Computed values

Compound, Symmetry, Theory, Result
Ni4B3, Pnma, r2SCAN meta-GGA, smallest eigenvalue of the unscreened plasma frequency tensor 2.35 eV; first (lowest) plasmon energy 23.90 eV
MgTa3B8, P6/mmm, r2SCAN meta-GGA, smallest eigenvalue of the unscreened plasma frequency tensor 4.18 eV; first (lowest) plasmon energy 22.46 eV
IrS4, P21/c, r²SCAN+rVV10, smallest eigenvalue of the unscreened plasma frequency tensor 1.35 eV
ruthenium silicide Ru3Si, "P4/mmm, tetragonal", r2SCAN meta-GGA, smallest eigenvalue of the unscreened plasma frequency tensor 4.90 eV; first (lowest) plasmon energy 16.96 eV; bandwidth of hyperbolic dispersion 0.00 eV